Crystal; Symmetry; Case; Functional; Remark; Result
(1 0 0) HfZr2N surface; #36; 4.8 Å film; DFT-HSE06; -; D(E) averaged from about 0.2 eV below to about 0.2 eV above E_F 0.610 states/eV per atom
(1 0 1) Nb2PdSi2 surface; #127; 12.7 Å film; DFT-PBEsol; -; D(E) averaged from about 0.2 eV below to about 0.2 eV above E_F 0.620 states/eV per atom
Ca2Rh2Sb; #15; -; DFT-PBEsol; -; "D(E) averaged from about 0.2 eV below to about 0.2 eV above E_F 0.329 states/eV per atom; Voigt–Reuss–Hill shear modulus 34.24 GPa; Hill Young's modulus E_H 89.89 GPa; Hill-averaged Poisson ratio 0.313; longitudinal wave velocity of the polycrystalline aggregate 4.456 km/s; transverse wave speed c_T in a polycrystalline solid 2.326 km/s"
Sc2S; P63/mmc; (10-10) surface, 8.9 Å film; DFT-r2SCAN; -; D(E) averaged from about 0.2 eV below to about 0.2 eV above E_F 1.084 states/eV per atom
(1 0 0) FrGaP surface; #71; 5.8 Å film; DFT-r2SCAN; -; D(E) averaged from about 0.2 eV below to about 0.2 eV above E_F 0.540 states/eV per atom
(10-10) Ti3Rh4Au surface; #166; 5.0 Å film; WC; -; D(E) averaged from about 0.2 eV below to about 0.2 eV above E_F 0.628 states/eV per atom
(1 1 0) Ta5Fe surface; #123; 4.5 Å film; vdW-DF-cx; doubtful; D(E) averaged from about 0.2 eV below to about 0.2 eV above E_F 1.071 states/eV per atom
NbNi2Al5; I4/mmm; (100) surface, 7.9 Å film; DFT-r2SCAN; -; D(E) averaged from about 0.2 eV below to about 0.2 eV above E_F 0.332 states/eV per atom
TaZn8; #139; -; DFT-HSE06; -; D(E) averaged from about 0.2 eV below to about 0.2 eV above E_F 0.336 states/eV per atom
BaCu2Ga5; #71; -; DFT-r2SCAN; -; D(E) averaged from about 0.2 eV below to about 0.2 eV above E_F 0.310 states/eV per atom
Ta2MoN3; P-62m; (10-11) surface, 9.7 Å film; HSEsol; -; D(E) averaged from about 0.2 eV below to about 0.2 eV above E_F 0.236 states/eV per atom
MgPd8; #139; -; DFT-PBEsol; -; D(E) averaged from about 0.2 eV below to about 0.2 eV above E_F 1.213 states/eV per atom
(0 0 1) Nb4Au surface; #12; 16.2 Å film; DFT-PBEsol; -; D(E) averaged from about 0.2 eV below to about 0.2 eV above E_F 0.966 states/eV per atom
(0 1 0) Sr2CaAu surface; #62; 20.6 Å film; DFT-r2SCAN; -; D(E) averaged from about 0.2 eV below to about 0.2 eV above E_F 0.892 states/eV per atom
(10-10) Ti2Al surface; #194; 7.8 Å film; DFT (LDA); -; D(E) averaged from about 0.2 eV below to about 0.2 eV above E_F 1.667 states/eV per atom
NbIrIn; #189; -; MS1; -; D(E) averaged from about 0.2 eV below to about 0.2 eV above E_F 0.411 states/eV per atom
(11-20) delta-Al3Ni2 surface; -; 4.0 Å film; DFT-r2SCAN; -; D(E) averaged from about 0.2 eV below to about 0.2 eV above E_F 0.667 states/eV per atom
(10-10) VSn surface; #191; 12.5 Å film; DFT-HSE06; -; D(E) averaged from about 0.2 eV below to about 0.2 eV above E_F 0.452 states/eV per atom
(11-20) CoNi2InSb surface; #187; 4.1 Å film; DFT-PBEsol; -; D(E) averaged from about 0.2 eV below to about 0.2 eV above E_F 1.075 states/eV per atom
TaAu4; I4/mmm; (110) surface, 4.1 Å film; r²SCAN+D3(BJ); doubtful; D(E) averaged from about 0.2 eV below to about 0.2 eV above E_F 0.678 states/eV per atom
MgPtIn; I4mm; (100) surface, 13.9 Å film; DFT-r2SCAN; -; D(E) averaged from about 0.2 eV below to about 0.2 eV above E_F 0.245 states/eV per atom
(0 1 0) Y2Rh2Zn surface; #15; 5.3 Å film; WC; -; D(E) averaged from about 0.2 eV below to about 0.2 eV above E_F 0.569 states/eV per atom
SrN; C2/m; (001) surface, 13.3 Å film; optB88-vdW; -; D(E) averaged from about 0.2 eV below to about 0.2 eV above E_F 0.635 states/eV per atom
Sc2Ti2Sn2N; I4/mmm; -; DFT-PBEsol; -; D(E) averaged from about 0.2 eV below to about 0.2 eV above E_F 0.741 states/eV per atom
Sc2Ni3Zn; P63/mmc; (10-10) surface, 12.9 Å film; MGGAC; -; D(E) averaged from about 0.2 eV below to about 0.2 eV above E_F 0.661 states/eV per atom
(1 0 0) CaCu9Cd2 surface; #127; 12.4 Å film; BEEF-vdW; -; D(E) averaged from about 0.2 eV below to about 0.2 eV above E_F 0.297 states/eV per atom
MoPd7; #139; -; DFT-HSE06; -; D(E) averaged from about 0.2 eV below to about 0.2 eV above E_F 0.639 states/eV per atom
(0 1 0) TiCoSi surface; #11; 7.3 Å film; DFT-PBEsol; -; D(E) averaged from about 0.2 eV below to about 0.2 eV above E_F 0.881 states/eV per atom
LaRuPdSi2; #119; -; r²SCAN+SOC; -; D(E) averaged from about 0.2 eV below to about 0.2 eV above E_F 0.492 states/eV per atom
LiSrZnF6; #149; -; HSE12s; -; D(E) averaged from about 0.2 eV below to about 0.2 eV above E_F 0.955 states/eV per atom
(1 1 0) HfRhPdSn surface; #216; 9.2 Å film; DFT-PBEsol; -; D(E) averaged from about 0.2 eV below to about 0.2 eV above E_F 0.655 states/eV per atom
(1 0 0) Cu5Zn2Al surface; #139; 5.6 Å film; DFT-HSE06; doubtful; D(E) averaged from about 0.2 eV below to about 0.2 eV above E_F 0.234 states/eV per atom